First-principles data

Formula; Functional; Result
film of cubic MgPd (110) on cubic Bi₄Si₃O₁₂ (110); r2SCAN+rVV10; "closest atomic contact across the interface 1.95 Å; dipole potential step across the interface -0.0232 eV"
film of tetragonal NbP (001) on calcium ferrite-type SrIn₂O₄ (001); r2SCAN+rVV10; "closest atomic contact across the interface 2.09 Å; dipole potential step across the interface 1.10 eV"
film of cubic Ir (111) on rhombohedral BaTiF₆ (11-20); r2SCAN+rVV10; "closest atomic contact across the interface 2.31 Å; dipole potential step across the interface 0.660 eV"
film of monoclinic Ir₄Si₅ (001) on tetragonal Cu₂CdSiTe₄ (001); r2SCAN+rVV10; "closest atomic contact across the interface 2.37 Å; dipole potential step across the interface 0.783 eV"
Pm-3m TmIn3(100) on R-3m CuAlO2(01-12); r2SCAN+rVV10; "closest atomic contact across the interface 2.16 Å; dipole potential step across the interface 0.0315 eV"
Ibam V6Si5(011) on P42/mnm MgF2(110); r2SCAN+rVV10; "closest atomic contact across the interface 2.07 Å; dipole potential step across the interface 0.169 eV"
P42/mnm TaO2(100) on Fddd RuGa2(010); r2SCAN+rVV10; "closest atomic contact across the interface 2.04 Å; dipole potential step across the interface 0.261 eV"
film of α-Tl (0001) on NaCl-type NaI (100); r2SCAN+rVV10; "closest atomic contact across the interface 3.55 Å; dipole potential step across the interface 0.316 eV"
film of orthorhombic Li₂PdO₂ (001) on cubic Si (100), lattice match 2; r2SCAN+rVV10; closest atomic contact across the interface 1.65 Å
film of orthorhombic Hf₃AlN (001) on rhombohedral RbSmSe₂ (0001); r2SCAN+rVV10; "closest atomic contact across the interface 3.63 Å; dipole potential step across the interface 2.00 eV"
I41/amd MoB(001) on Pbam Bi2Al4O9(010); r2SCAN+rVV10; "closest atomic contact across the interface 2.40 Å; dipole potential step across the interface 1.27 eV"
film of fcc Cu (100) on tetragonal HgCdTe₂ (001) [zincblende (100)]; r2SCAN+rVV10; "closest atomic contact across the interface 2.55 Å; dipole potential step across the interface 0.255 eV"
Pm-3m CuAu3(100) on P4mm BaTiO3(100); r2SCAN+rVV10; "closest atomic contact across the interface 2.07 Å; dipole potential step across the interface 0.687 eV"
film of cubic Ca (110) on layered hexagonal MgMoN₂ (10-12); r2SCAN+rVV10; "closest atomic contact across the interface 2.30 Å; dipole potential step across the interface -1.51 eV"
film of cubic ScPd₃ (111) on cubic HfO₂ (111); r2SCAN+rVV10; "closest atomic contact across the interface 2.00 Å; dipole potential step across the interface 0.536 eV"
film of tetragonal WSi₂ (110) on tetragonal Ga₂Te₅ (100); r2SCAN+rVV10; "closest atomic contact across the interface 2.59 Å; dipole potential step across the interface -1.25 eV"